{"compound": "Fe2Si", "space_group": "P-3m1", "system": "spins ferromagnetic", "method": "DFT-LDA", "net spin moment [Bohr magnetons per atom]": 0.6}